Simulation summary

| compound | symmetry | case | method | remark | ΔEf [eV] |
|---|---|---|---|---|---|
| C7Si5 | Pmm2, orthorhombic | neutral silicon-on-carbon antisite defect (Si_{C}) (site 6 of 7), 48-atom simulation cell, Si-rich chemical potentials | PBEsol | - | 1.5 |
| FeLiO4Si | Pc, monoclinic | neutral oxygen vacancy (V_{O}) (site 3 of 4), 28-atom supercell, elemental reference states | r2SCAN+rVV10 | doubtful: it includes the strain energy of another functional's geometry | 6.2 |
| K3O9ScTa2 | P-3m1, trigonal | neutral oxygen vacancy (V_{O}) (next to 2 Ta), 30-atom supercell, elemental reference states | HSE06 | doubtful: it includes the strain energy of another functional's geometry | -1.9 |
| CdPPd5 | P4/mmm, tetragonal | neutral palladium-on-cadmium antisite defect (Pd_{Cd}), 28-atom supercell, elemental reference states | SCAN+rVV10 | doubtful: it includes the strain energy of another functional's geometry | 1.4 |
| InPd2RhSc4 | R-3m, rhombohedral | neutral palladium-on-indium antisite defect (Pd_{In}), 32-atom supercell, elemental reference states | MACE-MPA-0 (machine-learned potential) | - | -0.9 |
| YZn4Zr | F-43m, cubic | neutral zinc vacancy (V_{Zn}), 24-atom supercell, elemental reference states | PET-OMat-S (machine-learned potential) | - | 1.6 |
| Au2GaSrZn | I-4m2, tetragonal | neutral gallium-on-gold antisite defect (Ga_{Au}), 25-atom supercell, elemental reference states | r²SCAN | - | 0.3 |
| N4Ta2TiZr | Pmm2, orthorhombic | neutral tantalum-on-titanium antisite defect (Ta_{Ti}), 32-atom supercell, elemental reference states | MACE-MPA-0 (machine-learned potential) | - | 1.1 |
| MgO6Pd3 | Cmmm, orthorhombic | neutral magnesium vacancy (V_{Mg}), 40-atom supercell, elemental reference states | MACE-MPA-0 (machine-learned potential) | - | 7.1 |
| Pb4S4SeSn | Cm, monoclinic | neutral sulfur vacancy (V_{S}) (site 1 of 4), 30-atom supercell, elemental reference states | HSE06 | doubtful: it includes the strain energy of another functional's geometry | 2.3 |
| Ba5S6Sn | C2/m, monoclinic | neutral argon at an interstitial site (Ar_{i}), 36-atom supercell, elemental reference states | r²SCAN | - | 2.3 |
| CoTa2V3 | R-3m, rhombohedral | neutral nitrogen at an interstitial site (N_{i}), 24-atom supercell, elemental reference states | rev-vdW-DF2 | doubtful: it includes the strain energy of another functional's geometry | -0.9 |
| OPdTi2Zr | I4/mcm, tetragonal | neutral zirconium-on-palladium antisite defect (Zr_{Pd}), 30-atom supercell, elemental reference states | PBEsol | - | 2.2 |
| AlBN2 | P-4m2, tetragonal | neutral nitrogen vacancy (V_{N}) (next to 2 Al and 2 B), 32-atom supercell, elemental reference states | WC | doubtful: it includes the strain energy of another functional's geometry | 5.3 |
| Cd3Hg4MgTe8 | Pmm2, orthorhombic | neutral mercury-on-cadmium antisite defect (Hg_{Cd}) (site 1 of 3), 32-atom supercell, elemental reference states | PBEsol | - | 0.5 |
| Mg7Sc | I4/mmm, tetragonal | neutral scandium vacancy (V_{Sc}), 72-atom simulation cell, Mg-rich chemical potentials | PBEsol | - | 1.1 |
| AsGa4InSb4 | Cm, monoclinic | neutral gallium vacancy (V_{Ga}) (next to 1 As and 3 Sb), 30-atom supercell, elemental reference states | GAM | doubtful: it includes the strain energy of another functional's geometry | 1.7 |
| AgGa12Y3 | P4/mmm, tetragonal | neutral yttrium vacancy (V_{Y}) (site 2 of 2), 32-atom supercell, elemental reference states | SCAN+rVV10 | doubtful: it includes the strain energy of another functional's geometry | 3.2 |
| AuMg2 | Pnma, orthorhombic | neutral gold-on-magnesium antisite defect (Au_{Mg}) (site 1 of 2), 24-atom simulation cell, Au-rich chemical potentials | r2SCAN+SOC | doubtful: it includes the strain energy of another functional's geometry | -0.9 |
| BGa2Ru2Y | P4/mmm, tetragonal | neutral ruthenium-on-gallium antisite defect (Ru_{Ga}), 24-atom supercell, elemental reference states | r²SCAN | - | 2.3 |
| Hf2S5Se3Ta2 | P3m1, trigonal | neutral sulfur-on-selenium antisite defect (S_{Se}) (site 2 of 3), 36-atom supercell, elemental reference states | optB88-vdW | doubtful: it includes the strain energy of another functional's geometry | -0.7 |
| Ga5Mg6N | R-3c, rhombohedral | neutral gallium vacancy (V_{Ga}) (10-fold site), 24-atom supercell, elemental reference states | HSE06 | doubtful: it includes the strain energy of another functional's geometry | 0.4 |
| Al2Co | P4/mmm, tetragonal | neutral aluminum-on-cobalt antisite defect (Al_{Co}), 24-atom simulation cell, Al-rich chemical potentials | MACE-MPA-0 (machine-learned potential) | - | 1.0 |
| La2NiRu3 | R-3m, rhombohedral | neutral ruthenium-on-lanthanum antisite defect (Ru_{La}), 24-atom supercell, elemental reference states | r2SCAN+rVV10 | - | 3.1 |